Calculations on LiHAt in C2/m with r²SCAN+rVV10 yield a mean electron mass of 0.49 m_e.

With r²SCAN shifted to the HSE06 gap, we obtain for ordered BaSr₁.₅Ca₀.₅MgSi₂O₈ in Pm a refractive index at long wavelengths of 1.75, an electronic permittivity of 3.05, a refractive index at 589 nm of 1.77, a birefringence at long wavelengths of 0.036, a birefringence at 589 nm of 0.037 and a Abbe number of 60.

With DFT-r2SCAN, we obtain for NiCa₄ in Pm-3m a states at the Fermi level of 0.65 per eV per atom.

With DFT-r2SCAN, we obtain for SnIr₃Mg₂ in Cmmm a shear modulus of 98.1 GPa, a Young's modulus of 249 GPa, a Poisson ratio of 0.27, a density of 13.4 g/cm³, a hydrostatic bulk modulus of 180 GPa and a universal anisotropy index of 0.23.

Calculations on SrLa3Sb3 in P213 with r²SCAN+rVV10 yield a mean Bader charge (Sr) of 1.33 e, a mean Bader charge (La) of 1.35 e and a mean Bader charge (Sb) of -1.79 e.

Calculations on ZrTi2Ni4Sb4 in I-42m with DFT-r2SCAN yield an electrons per atom (filled shells, Zr 4d) of 3.2, a band centre from the valence band top (filled shells, Zr 4d) of -2.24 eV, an electrons per atom (filled shells, Ti 3d) of 2.9, a band centre from the valence band top (filled shells, Ti 3d) of -1.72 eV, an electrons per atom (filled shells, Ni 3d) of 8.9 and a band centre from the valence band top (filled shells, Ni 3d) of -1.97 eV.

With DFT-HSE06, we obtain for Ag₆BaF₁₂ in R-3m a calculated least direct gap of 0.55 eV.

With DFT-r2SCAN, we obtain for BiAgPd₄ in C2/m an electrons per atom (filled shells, Pd 4d) of 9.4, a band centre from the Fermi level (filled shells, Pd 4d) of -2.46 eV, an electrons per atom (filled shells, Ag 4d) of 9.8, a band centre from the Fermi level (filled shells, Ag 4d) of -4.69 eV, an electrons per atom (filled shells, Bi 6s) of 1.7 and a band centre from the Fermi level (filled shells, Bi 6s) of -11.39 eV.

Calculations on In₄ScSr₃ in P4/mmm with DFT-r2SCAN yield a resistivity times mean free path along worst axis of 25.9 ×10⁻¹⁶ Ω m².

With DFT-r2SCAN, we obtain for NiAs-type SnAu a unscreened plasma energy of free electrons of 7.45 eV, a least unscreened plasma energy over polarisations of 7.00 eV, a lowest plasmon of 11.95 eV, a plasmonic quality −ε1/ε2 at 633 nm of 1.3, a sunlight absorbed by an opaque piece of 23 % and a daylight through a 10 nm film of 18 %.

Calculations on AgCa₂Sr in Pnma with DFT-r2SCAN yield a plasma frequency of 2.25 eV, a rms Fermi velocity of 3.05 ×10⁵ m/s, a resistivity times mean free path of 32.8 ×10⁻¹⁶ Ω m², a lowest plasma frequency of 2.12 eV, a highest plasma frequency of 2.37 eV and a resistivity times mean free path along best axis of 31.7 ×10⁻¹⁶ Ω m².

With DFT-r2SCAN, we obtain for CsIF8 in P4/nmm a mean Bader charge (Cs) of 0.98 e, a mean Bader charge (I) of 4.01 e and a mean Bader charge (F) of -0.62 e.

With r²SCAN+rVV10, we obtain for CrAlBa₂Te₅ in Cmc2₁ a volume of 33.4 Å³/atom.

With DFT-r2SCAN, we obtain for WFeP2 in P63/mmc a states at Fermi level with spin-orbit coupling of 0.34 per eV per atom and a cohesive energy with spin-orbit coupling of 5.14 eV/atom.

Calculations on Sr3AuGe3 in C2/m with DFT-r2SCAN yield a states at Fermi level with spin-orbit coupling of 0.31 per eV per atom.

Calculations on ULi₂F₆ in P-31m with r²SCAN+U yield a nearest neighbours (Li–F) of 2.00 Å and a nearest neighbours (U–F) of 2.20 Å.

With r²SCAN+rVV10, we obtain for Ce₂H₂ICl₃ in P3m1 a magnetisation of 0.12 T.

Calculations on GaPtF₆ in P-1 with DFT-r2SCAN yield an elastic constant (C45) of -2.5 GPa, an elastic constant (C46) of 14.2 GPa and an elastic constant (C56) of 25.9 GPa.

Calculations on Rh₂MnNb in Pmmn with DFT-r2SCAN yield a nearest neighbours (Mn–Rh) of 2.67 Å and a nearest neighbours (Nb–Rh) of 2.70 Å.

With DFT-r2SCAN, we obtain for Sn₆Ir₄Mg in I-42m a reflectance (450 nm) of 46 %, a reflectance (550 nm) of 42 %, a reflectance (633 nm) of 40 % and a reflectance (650 nm) of 40 %.

Calculations on Np-237 Mossbauer data on NpFe₂Li₂O₆ in C2/m with DFT-r2SCAN yield an isomer shift against NpAl2 (Np) of -54 mm/s.

With r²SCAN+rVV10, we obtain for RbCeTe4 in P4/nbm an energy of formation of -1.13 eV/atom.

With DFT-r2SCAN, we obtain for ordered NaBr₀.₅Cl₀.₅ in R-3m a hole mass (in the ab plane) of 1.7 m_e.

With DFT-r2SCAN, we obtain for SrCuO₄ in P-1 an elastic constant (C45) of -11.0 GPa, an elastic constant (C46) of 0.8 GPa and an elastic constant (C56) of 0.9 GPa.